First-principles data

In-Ga-O in the amorphous phase (In:Ga at. ratio 1:5), O atom (neighbours Ga at 1.84 Å (which has 4 O), Ga at 1.86 Å (4 O), In at 2.15 Å (5 O)), melt-quench model no. 6, without defects, 1 eV smearing, energy calibration from the experimental ZnO peak position | LAK with a full core hole on r²SCAN geometries (remark: not checked against measurements; a learned potential made the glass) | absolute height of the 1st of 2 peaks in the oxygen K-edge absorption spectrum: 1.12 Mb | O K-edge XAS intensity at the top of peak 2 of 2 (as a cross section): 1.05 Mb
low-density amorphous structure of InGaZnO4 at 4.75 grams per cubic centimetre, O atom (of a hydroxyl; neighbours Zn at 2.12 Å (which has 4 O), Zn at 2.13 Å (4 O), In at 2.21 Å (6 O); H at 0.996 Å; 1.0 Å from the defect) at interstitial H (charge +1; as a hydroxyl; nearest metals Zn at 2.5 Å, In at 2.6 Å, Zn at 2.6 Å, In at 2.8 Å and In at 3.0 Å), convolved with a 1 eV broadening function, energies calibrated on the observed peak of ZnO | r²SCAN with half a core hole (remark: not checked against measurements; a learned potential made the glass) | absolute height of the 1st of 3 peaks in the oxygen K-edge absorption spectrum: 0.50 Mb | O K-edge XAS intensity at the top of peak 2 of 3 (as a cross section): 1.28 Mb | O K-edge XAS peak height (absolute cross section, 3rd of 3 peaks): 1.11 Mb
In-Zn-O in the amorphous phase (In:Zn at. ratio 5:1), O atom (neighbours Zn at 1.89 Å (which has 4 O), In at 2.07 Å (5 O), In at 2.14 Å (5 O), In at 2.34 Å (4 O); 2.79 Å from the defect) at an O vacancy (charge 0; the missing O was bonded to 3 In; nearest metals In at 1.5 Å, In at 1.9 Å, In at 2.7 Å, In at 2.8 Å and Zn at 2.9 Å), convolved with a 1 eV broadening function, energies calibrated on the observed peak of ZnO | r²SCAN with half a core hole (remark: not checked against measurements; a learned potential made the glass) | absolute height of the 1st of 3 peaks in the oxygen K-edge absorption spectrum: 1.09 Mb | O K-edge XAS intensity at the top of peak 2 of 3 (as a cross section): 0.83 Mb | O K-edge XAS peak height (absolute cross section, 3rd of 3 peaks): 0.55 Mb
Ga-Zn-O in the amorphous phase (Ga:Zn at. ratio 2:1), O atom (neighbours Ga at 1.84 Å (which has 4 O), Ga at 1.87 Å (4 O), Ga at 2.05 Å (5 O), Zn at 2.37 Å (6 O)), melt-quench model no. 3, without defects, 1 eV smearing, energy calibration from the experimental ZnO peak position | r²SCAN with a full core hole (remark: not checked against measurements; a learned potential made the glass) | absolute height of the 1st of 2 peaks in the oxygen K-edge absorption spectrum: 1.17 Mb | O K-edge XAS intensity at the top of peak 2 of 2 (as a cross section): 0.94 Mb
In-Zn-O in the amorphous phase (In:Zn at. ratio 1:1), O atom (of a hydroxyl; neighbours In at 2.26 Å (which has 5 O), In at 2.27 Å (6 O), In at 2.37 Å (6 O); H at 0.978 Å; 0.98 Å from the defect) at interstitial H (charge +1; as a hydroxyl; nearest metals In at 2.6 Å, In at 2.7 Å, In at 2.7 Å, In at 2.8 Å and In at 2.9 Å), convolved with a 1 eV broadening function, energies calibrated on the observed peak of ZnO | r²SCAN with half a core hole (remark: not checked against measurements; a learned potential made the glass) | absolute height of the 1st of 2 peaks in the oxygen K-edge absorption spectrum: 1.01 Mb | O K-edge XAS intensity at the top of peak 2 of 2 (as a cross section): 1.19 Mb
In-Ga-O in the amorphous phase (In:Ga at. ratio 1:2), O atom (neighbours Ga at 1.91 Å (which has 5 O), Ga at 1.93 Å (4 O), In at 2.21 Å (6 O), In at 2.35 Å (5 O); 2.06 Å from the defect) at an O vacancy (charge +2; the missing O was bonded to 1 In and 2 Ga; nearest metals In at 1.9 Å, Ga at 2.0 Å, Ga at 2.1 Å, In at 3.3 Å and In at 3.4 Å), convolved with a 1 eV broadening function, energies calibrated on the observed peak of ZnO | r²SCAN with a full core hole (remark: not checked against measurements; a learned potential made the glass; includes a lasting rearrangement of the glass) | absolute height of the 1st of 2 peaks in the oxygen K-edge absorption spectrum: 1.32 Mb | O K-edge XAS intensity at the top of peak 2 of 2 (as a cross section): 0.85 Mb
amorphous phase of In-Ga-Zn-O with 1:2:1 cation stoichiometry, O atom (neighbours Ga at 1.81 Å (which has 4 O), In at 2.07 Å (4 O), In at 2.42 Å (6 O); 2.03 Å from the defect) at an O vacancy (charge +2; the missing O was bonded to 1 In and 2 Ga; nearest metals Ga at 2.0 Å, In at 2.4 Å, Ga at 3.0 Å, Ga at 3.1 Å and Ga at 3.2 Å), convolved with a 1 eV broadening function, energies calibrated on the observed peak of ZnO | r²SCAN with half a core hole (remark: not checked against measurements; a learned potential made the glass) | absolute height of the 1st of 4 peaks in the oxygen K-edge absorption spectrum: 1.05 Mb | O K-edge XAS intensity at the top of peak 2 of 4 (as a cross section): 0.83 Mb | O K-edge XAS peak height (absolute cross section, 3rd of 4 peaks): 0.87 Mb | O K-edge absorption cross section at the 4th of 4 peaks: 0.54 Mb
In-Zn-O in the amorphous phase (In:Zn at. ratio 1:2), O atom (neighbours Zn at 2.01 Å (which has 4 O), Zn at 2.01 Å (4 O), Zn at 2.04 Å (4 O), In at 2.21 Å (6 O)), melt-quench model no. 7, without defects, 1 eV smearing, energy calibration from the experimental ZnO peak position | r²SCAN with a full core hole (remark: not checked against measurements; a learned potential made the glass) | X-ray absorption cross section at the single peak of the oxygen K edge: 1.19 Mb
amorphous In-Ga-Zn oxide (In:Ga:Zn = 2:1:2), O atom (neighbours Ga at 1.89 Å (which has 4 O), In at 2.20 Å (5 O), In at 2.23 Å (6 O), In at 2.35 Å (5 O)), defect-free, quenched sample 5, 1 eV broadening, energy scale calibrated to ZnO's measured peak | r²SCAN with half a core hole (remark: not checked against measurements; a learned potential made the glass) | absolute height of the 1st of 4 peaks in the oxygen K-edge absorption spectrum: 1.00 Mb | O K-edge XAS intensity at the top of peak 2 of 4 (as a cross section): 0.73 Mb | O K-edge XAS peak height (absolute cross section, 3rd of 4 peaks): 0.61 Mb | O K-edge absorption cross section at the 4th of 4 peaks: 0.58 Mb
In-Zn-O in the amorphous phase (In:Zn at. ratio 2:1), O atom (neighbours In at 2.08 Å (which has 5 O), In at 2.08 Å (5 O), In at 2.18 Å (6 O)), melt-quench model no. 4, without defects, 1 eV smearing, energy calibration from the experimental ZnO peak position | r²SCAN with half a core hole (remark: not checked against measurements; a learned potential made the glass) | absolute height of the 1st of 2 peaks in the oxygen K-edge absorption spectrum: 0.90 Mb | O K-edge XAS intensity at the top of peak 2 of 2 (as a cross section): 1.02 Mb
In-Zn-O in the amorphous phase (In:Zn at. ratio 1:5), O atom (neighbours Zn at 1.97 Å (which has 4 O), Zn at 1.98 Å (4 O), Zn at 2.09 Å (4 O), In at 2.10 Å (6 O)), melt-quench model no. 6, without defects, 1 eV smearing, energy calibration from the experimental ZnO peak position | LAK with a full core hole on r²SCAN geometries (remark: not checked against measurements; a learned potential made the glass) | absolute height of the 1st of 4 peaks in the oxygen K-edge absorption spectrum: 0.86 Mb | O K-edge XAS intensity at the top of peak 2 of 4 (as a cross section): 1.06 Mb | O K-edge XAS peak height (absolute cross section, 3rd of 4 peaks): 0.34 Mb | O K-edge absorption cross section at the 4th of 4 peaks: 0.45 Mb
Ga-Zn-O in the amorphous phase (Ga:Zn at. ratio 1:1), O atom (neighbours Ga at 1.83 Å (which has 4 O), Zn at 1.89 Å (4 O), Zn at 1.90 Å (4 O)), melt-quench model no. 3, without defects, 1 eV smearing, energy calibration from the experimental ZnO peak position | r²SCAN with half a core hole (remark: not checked against measurements; a learned potential made the glass) | absolute height of the 1st of 3 peaks in the oxygen K-edge absorption spectrum: 1.18 Mb | O K-edge XAS intensity at the top of peak 2 of 3 (as a cross section): 1.09 Mb | O K-edge XAS peak height (absolute cross section, 3rd of 3 peaks): 0.63 Mb
Ga-Zn-O in the amorphous phase (Ga:Zn at. ratio 1:2), O atom (neighbours Ga at 1.84 Å (which has 4 O), Zn at 1.89 Å (4 O), Zn at 1.94 Å (4 O)), melt-quench model no. 5, without defects, 1 eV smearing, energy calibration from the experimental ZnO peak position | r²SCAN with a full core hole (remark: not checked against measurements; a learned potential made the glass) | absolute height of the 1st of 3 peaks in the oxygen K-edge absorption spectrum: 1.05 Mb | O K-edge XAS intensity at the top of peak 2 of 3 (as a cross section): 1.09 Mb | O K-edge XAS peak height (absolute cross section, 3rd of 3 peaks): 0.43 Mb
amorphous Ga2O3, O atom (neighbours Ga at 1.76 Å (which has 4 O), Ga at 1.83 Å (5 O)), defect-free, quenched sample 5, 1 eV broadening, energy scale calibrated to ZnO's measured peak | r²SCAN with half a core hole (remark: not checked against measurements; a learned potential made the glass) | absolute height of the 1st of 5 peaks in the oxygen K-edge absorption spectrum: 1.04 Mb | O K-edge XAS intensity at the top of peak 2 of 5 (as a cross section): 1.01 Mb | O K-edge XAS peak height (absolute cross section, 3rd of 5 peaks): 0.53 Mb | O K-edge absorption cross section at the 4th of 5 peaks: 0.46 Mb | O K-edge absorption cross section at the 5th of 5 peaks: 0.45 Mb
amorphous In-Ga-Zn oxide (In:Ga:Zn = 1:3:6), O atom (neighbours Ga at 1.84 Å (which has 4 O), Zn at 1.96 Å (4 O), In at 2.16 Å (5 O)), defect-free, quenched sample 7, 1 eV broadening, energy scale calibrated to ZnO's measured peak | LAK with a full core hole on r²SCAN geometries (remark: not checked against measurements; a learned potential made the glass) | absolute height of the 1st of 2 peaks in the oxygen K-edge absorption spectrum: 1.10 Mb | O K-edge XAS intensity at the top of peak 2 of 2 (as a cross section): 0.93 Mb
amorphous phase of In-Ga-Zn-O with 3:2:1 cation stoichiometry, O atom (neighbours Ga at 1.83 Å (which has 4 O), Zn at 2.00 Å (5 O), In at 2.38 Å (6 O), In at 2.38 Å (5 O); 2.33 Å from the defect) at an O vacancy (charge +2; the missing O was bonded to 1 In, 1 Ga and 2 Zn; nearest metals Ga at 2.3 Å, Zn at 2.3 Å, Zn at 2.5 Å, In at 2.6 Å and Zn at 3.1 Å), convolved with a 1 eV broadening function, energies calibrated on the observed peak of ZnO | r²SCAN with half a core hole (remark: not checked against measurements; a learned potential made the glass) | absolute height of the 1st of 4 peaks in the oxygen K-edge absorption spectrum: 1.23 Mb | O K-edge XAS intensity at the top of peak 2 of 4 (as a cross section): 1.06 Mb | O K-edge XAS peak height (absolute cross section, 3rd of 4 peaks): 0.83 Mb | O K-edge absorption cross section at the 4th of 4 peaks: 0.51 Mb
amorphous In-Ga-Zn oxide (In:Ga:Zn = 2:1:3), O atom (neighbours Zn at 1.91 Å (which has 4 O), Zn at 1.92 Å (4 O), Zn at 1.98 Å (4 O), Zn at 2.07 Å (4 O)), defect-free, quenched sample 4, 1 eV broadening, energy scale calibrated to ZnO's measured peak | r²SCAN with a full core hole (remark: not checked against measurements; a learned potential made the glass) | absolute height of the 1st of 3 peaks in the oxygen K-edge absorption spectrum: 1.09 Mb | O K-edge XAS intensity at the top of peak 2 of 3 (as a cross section): 0.87 Mb | O K-edge XAS peak height (absolute cross section, 3rd of 3 peaks): 0.56 Mb
Ga-Zn-O in the amorphous phase (Ga:Zn at. ratio 5:1), O atom (neighbours Ga at 1.80 Å (which has 4 O), Ga at 1.82 Å (4 O), Zn at 1.97 Å (5 O)), melt-quench model no. 7, without defects, 1 eV smearing, energy calibration from the experimental ZnO peak position | r²SCAN with half a core hole (remark: not checked against measurements; a learned potential made the glass) | absolute height of the 1st of 3 peaks in the oxygen K-edge absorption spectrum: 0.98 Mb | O K-edge XAS intensity at the top of peak 2 of 3 (as a cross section): 1.07 Mb | O K-edge XAS peak height (absolute cross section, 3rd of 3 peaks): 0.68 Mb
In-Ga-O in the amorphous phase (In:Ga at. ratio 3:1), O atom (neighbours In at 2.06 Å (which has 5 O), In at 2.14 Å (5 O), In at 2.36 Å (6 O), In at 2.42 Å (6 O); 3.62 Å from the defect) at an O vacancy (charge +2; the missing O was bonded to 4 In; nearest metals In at 2.1 Å, In at 2.2 Å, In at 2.4 Å, In at 2.6 Å and In at 3.5 Å), convolved with a 1 eV broadening function, energies calibrated on the observed peak of ZnO | LAK with a full core hole on r²SCAN geometries (remark: not checked against measurements; a learned potential made the glass; the structure isn't a minimum in HSE06) | absolute height of the 1st of 4 peaks in the oxygen K-edge absorption spectrum: 1.15 Mb | O K-edge XAS intensity at the top of peak 2 of 4 (as a cross section): 0.68 Mb | O K-edge XAS peak height (absolute cross section, 3rd of 4 peaks): 0.60 Mb | O K-edge absorption cross section at the 4th of 4 peaks: 0.41 Mb
In-Ga-O in the amorphous phase (In:Ga at. ratio 2:1), O atom (neighbours Ga at 1.98 Å (which has 5 O), In at 2.14 Å (5 O), In at 2.18 Å (6 O), In at 2.27 Å (6 O)), melt-quench model no. 8, without defects, 1 eV smearing, energy calibration from the experimental ZnO peak position | LAK with a full core hole on r²SCAN geometries (remark: not checked against measurements; a learned potential made the glass) | absolute height of the 1st of 3 peaks in the oxygen K-edge absorption spectrum: 1.09 Mb | O K-edge XAS intensity at the top of peak 2 of 3 (as a cross section): 0.71 Mb | O K-edge XAS peak height (absolute cross section, 3rd of 3 peaks): 0.63 Mb
amorphous In-Ga-Zn oxide (In:Ga:Zn = 2:1:1), mean spectrum of 8 random O atoms, defect-free, quenched sample 5, 1 eV broadening, energy scale calibrated to ZnO's measured peak | r²SCAN with half a core hole (remark: not checked against measurements; a learned potential made the glass) | absolute height of the 1st of 2 peaks in the oxygen K-edge absorption spectrum: 0.94 Mb | O K-edge XAS intensity at the top of peak 2 of 2 (as a cross section): 0.99 Mb
amorphous phase of In-Ga-Zn-O with 10:1:1 cation stoichiometry, O atom (neighbours Ga at 1.90 Å (which has 4 O), In at 2.15 Å (5 O), In at 2.17 Å (5 O)), melt-quench model no. 7, without defects, 1 eV smearing, energy calibration from the experimental ZnO peak position | LAK with a full core hole on r²SCAN geometries (remark: not checked against measurements; a learned potential made the glass) | absolute height of the 1st of 3 peaks in the oxygen K-edge absorption spectrum: 0.95 Mb | O K-edge XAS intensity at the top of peak 2 of 3 (as a cross section): 0.84 Mb | O K-edge XAS peak height (absolute cross section, 3rd of 3 peaks): 0.38 Mb
amorphous In-Ga-Zn oxide (In:Ga:Zn = 1:4:1), O atom (neighbours Ga at 1.93 Å (which has 5 O), In at 2.11 Å (6 O), In at 2.27 Å (6 O)), defect-free, quenched sample 2, 1 eV broadening, energy scale calibrated to ZnO's measured peak | LAK with a full core hole on r²SCAN geometries (remark: not checked against measurements; a learned potential made the glass) | absolute height of the 1st of 5 peaks in the oxygen K-edge absorption spectrum: 0.89 Mb | O K-edge XAS intensity at the top of peak 2 of 5 (as a cross section): 0.83 Mb | O K-edge XAS peak height (absolute cross section, 3rd of 5 peaks): 0.71 Mb | O K-edge absorption cross section at the 4th of 5 peaks: 0.47 Mb | O K-edge absorption cross section at the 5th of 5 peaks: 0.43 Mb
amorphous phase of In-Ga-Zn-O with 2:3:1 cation stoichiometry, O atom (neighbours Ga at 1.92 Å (which has 5 O), In at 2.13 Å (6 O), In at 2.19 Å (6 O), Zn at 2.36 Å (5 O)), quench 5, defect-free, rearranged to lower energy, 1 eV broadening, energies calibrated to expt. ZnO peak | r²SCAN with half a core hole (remark: not checked against measurements; a learned potential made the glass) | absolute height of the 1st of 4 peaks in the oxygen K-edge absorption spectrum: 1.07 Mb | O K-edge XAS intensity at the top of peak 2 of 4 (as a cross section): 0.82 Mb | O K-edge XAS peak height (absolute cross section, 3rd of 4 peaks): 0.76 Mb | O K-edge absorption cross section at the 4th of 4 peaks: 0.50 Mb